Simulation summary

With r2SCAN on HSE06 geometries, we obtain for the Si_B–V_N pair in c-boron nitride (charge +1, spin 1/2, about Cs symmetry, nucleus: B with 3 N at 1.52 to 1.55 Å, with the most spin, mean of 2 alike) an e²qQ/h for ¹¹B of 0.77 MHz and a ∫(ρ↑ − ρ↓) dV over the atom's Voronoi cell of 0.293 electrons.